According to GGA-PBEsol, ScC2 in P6/mmm (on the lattice of ScB2) has an electronic DOS in a window of about ±0.2 eV centered on the Fermi energy of 0.517 states/eV per atom and a mean Fermi speed of 5.781 10⁵ m/s.
At the rMS-RPBEl level, Tl$_3$Pd$_2$ in P$\bar{3}$m1, No. 164 shows an electronic DOS in a window of about ±0.2 eV centered on the Fermi energy of 0.274 states/eV per atom.
According to DFT-LDA, Pt$_3$Ru$_2$ in R$\bar{3}$m, No. 166 (under biaxial strain of +2.4% in the (0001) plane) has an electronic DOS in a window of about ±0.2 eV centered on the Fermi energy of 1.176 states/eV per atom.
At the r2SCAN+rVV10+SOC level, Al$_4$CuAg$_2$Ir in P3m1, No. 156 ([11$\bar{2}$0] axis strained uniaxially by +0.8%) shows an electronic DOS in a window of about ±0.2 eV centered on the Fermi energy of 0.226 states/eV per atom.
At the HSE level, Cu$_2$AgPd$_3$ in P4/mmm, No. 123 shows an electronic DOS in a window of about ±0.2 eV centered on the Fermi energy of 0.214 states/eV per atom.
At the DFT-LDA level, D022 niobium trialuminide shows an electronic DOS in a window of about ±0.2 eV centered on the Fermi energy of 0.160 states/eV per atom and a mean Fermi speed of 2.959 10⁵ m/s.
According to OFR2, B11 AgTi in P4/nmm, No. 129 (+1.2% shear deformation between [100] and [001]) has an electronic DOS in a window of about ±0.2 eV centered on the Fermi energy of 0.422 states/eV per atom, a mean Fermi speed of 4.267 10⁵ m/s, an energy relative to the unstrained structure of 0.515 meV/atom and a shear stress of 0.821 GPa.
According to DFT-LDA, SnIrCa in P4/nmm, No. 129 has an electronic DOS in a window of about ±0.2 eV centered on the Fermi energy of 0.497 states/eV per atom.
At the r²SCAN level, RhY$_2$Ge in Amm2, No. 38 (in the unit cell of Y$_2$AuGe) shows an electronic DOS in a window of about ±0.2 eV centered on the Fermi energy of 0.761 states/eV per atom and a mean Fermi speed of 3.051 10⁵ m/s.
According to r2SCAN-L, InGa2NSb2 in Cm has an electronic DOS in a window of about ±0.2 eV centered on the Fermi energy of 0.152 states/eV per atom.
At the optB88-vdW level, Cu$_4$Si in I4/m, No. 87 shows an electronic DOS in a window of about ±0.2 eV centered on the Fermi energy of 0.263 states/eV per atom.
According to BEEF-vdW, TiScP$_2$ in R$\bar{3}$m, No. 166 (20 GPa) has an electronic DOS in a window of about ±0.2 eV centered on the Fermi energy of 0.453 states/eV per atom and a mean Fermi speed of 4.818 10⁵ m/s.